First-principles data

| Crystal | Symmetry | System | Functional | Remark | Result |
|---|---|---|---|---|---|
| CoSi2 | Fm-3m | Ir on Co's site | PBEsol + defect scattering theory | not checked against measurements | residual resistivity per atomic percent in the dilute limit 2.79 μΩ cm per at.% |
| 4H-SiC | P63mc | C on Si's site next to P on Si's site, 4H polytype, charge +1, C1 symmetry, local vibrational mode: the 4th highest of 7, mostly of atoms other than the defect's C and P, in a phonon gap | r²SCAN | its lab check passed, but had no case like this | ω_harm 698 cm-1; harmonic frequency with ¹³C substituted for ¹²C at the defect C atom 696 cm-1 |
| am-Ga₂O₃ | - | O atom (neighbours Ga at 1.84 Å (which has 3 O), Ga at 1.91 Å (5 O), Ga at 1.92 Å (4 O); 2.51 Å from the defect) at an O vacancy (charge +1; the missing O was bonded to 3 Ga; nearest metals Ga at 1.7 Å, Ga at 1.9 Å, Ga at 2.1 Å, Ga at 3.0 Å and Ga at 3.5 Å) | HSE06 on r²SCAN geometries | not checked against measurements; a learned potential made the glass; this form is never the stable one in HSE06 | ¹⁷O Fermi contact term -60.7 MHz; principal ¹⁷O HFCC (smallest in magnitude) -51.2 MHz; ¹⁷O hyperfine coupling Ayy (intermediate-magnitude principal value) -51.7 MHz; ¹⁷O hyperfine coupling Azz (largest-magnitude principal value) -79.2 MHz |
| bimolecular gas-phase exchange RhCl₃ + Si₂H₆ → RhHCl₂ + SiH₃SiH₂Cl | - | - | collision theory for hard spheres 5 Å across | not checked against measurements; no saddle was found, and the real rate may be far lower; one step's saddle wasn't found in DFT; needs a change of spin, so may be far slower | log10 of the upper limit to the high-pressure rate constant (cm³ molecule⁻¹ s⁻¹) for the singlet pathway at 100 °C -9.5; log10 of the upper limit to the high-pressure rate constant (cm³ molecule⁻¹ s⁻¹) for the singlet pathway at 200 °C -9.4; log10 of the upper limit to the high-pressure rate constant (cm³ molecule⁻¹ s⁻¹) for the singlet pathway at 300 °C -9.4; log10 of the upper limit to the high-pressure rate constant (cm³ molecule⁻¹ s⁻¹) for the singlet pathway at 400 °C -9.4 |
| reaction 17/2 CoSi2(s) + Co(CH2CHCH2)(CO)3(g) → 19/2 CoSi(s) + 3/2 SiO2(s) + 6 SiC(s) + 5/2 H2(g) | - | - | optB88-vdW//rev-vdW-DF2 | this method missed its lab check, putting depositions too far uphill | reaction energy without zero-point or thermal corrections -12.02 eV; ΔG_rxn (200 °C, each gas at 1 bar) -12.09 eV; ΔG_rxn (300 °C, each gas at 1 bar) -12.01 eV; ΔG_rxn (400 °C, each gas at 1 bar) -11.93 eV |
| pair of neutral Cd and Te atoms in vacuum | - | lowest-lying state found, central collision (b = 0), energy in the centre-of-mass frame | scalar-relativistic MP2 | not checked against measurements; less sure, as one determinant describes the pair poorly | minimum approach distance at an energy of 300 eV 0.990 Å; minimum approach distance at an energy of 1000 eV 0.728 Å |
| dissociation of POF₂ into POF and F in the gas phase | - | - | CCSD(T)//ωB97X-D3(BJ) | not checked against measurements | energy required to break the bond at T = 0 K 3.16 eV |
| gaseous Ge(CH2Ph)Cl3 | - | name: (benzyl)trichlorogermane | ωB97M-V//ωB97X-D3(BJ) | - | Cl 3p contribution to the orbital occupied by the extra electron at the optimized anion geometry 40 %; Ge 4s contribution to the orbital occupied by the extra electron at the optimized anion geometry 25 %; Ge 4p contribution to the orbital occupied by the extra electron at the optimized anion geometry 22 %; C 2p contribution to the orbital occupied by the extra electron at the optimized anion geometry 8 %; RMS radius of the excess-electron orbital in the relaxed anion 2.2 Å |